- free-standing (101) slab of polar orthorhombic (Pca21) HfO₂ with 8 cation layers, polar axis c, 1×2 cell, with 3 × (F⁻ added on the positive face and O replaced by F on the negative face) per 73 Å² cell: r2SCAN+rVV10 (remark: not checked against measurements) layer-averaged bond length for cation layer 7 (layer 1 at the positive polar face) 2.118 Å, layer-averaged bond length for cation layer 8 (layer 1 at the positive polar face) 2.031 Å
- free-standing (011) slab of polar orthorhombic (Pca21) Hf₀.₅Zr₀.₅O₂ with 8 cation layers, polar axis c, Hf and Zr in alternate planes, with 1 × (F⁻ added on the positive face and O replaced by F on the negative face) per 37 Å² cell: r2SCAN+rVV10 (remark: not checked against measurements) layer-averaged bond length for cation layer 7 (layer 1 at the positive polar face) 2.142 Å, layer-averaged bond length for cation layer 8 (layer 1 at the positive polar face) 2.080 Å
- free-standing (111) slab of polar orthorhombic (Pca21) ZrO₂ with 8 cation layers, polar axis c, in-plane lattice relaxed, with areas as cut, bare: r2SCAN+rVV10 (remark: not checked against measurements) layer-averaged bond length for cation layer 7 (layer 1 at the positive polar face) 2.136 Å, layer-averaged bond length for cation layer 8 (layer 1 at the positive polar face) 2.119 Å